Calculated properties

compound	space group	system	functional	remark	result
InN	P63mc	inversion domain boundary of the type IDB* on (10-10)	r2SCAN	-	normal displacement across the fault (positive for expansion) 0.058 angstrom
gas-phase reaction TiI4 + H2S → TiI3(SH) + HI	-	-	transition-state theory on CCSD(T)//PBE0-D3(BJ)	not checked against measurements; the barrier from the reactants' complex may be much higher	log10 of the pseudo-first-order rate constant in s⁻¹ at 100 Pa of co-reactant and 200 °C -6.8; log10 of the pseudo-first-order rate constant in s⁻¹ at 100 Pa of co-reactant and 300 °C -5.0; log10 of the pseudo-first-order rate constant in s⁻¹ at 100 Pa of co-reactant and 400 °C -3.7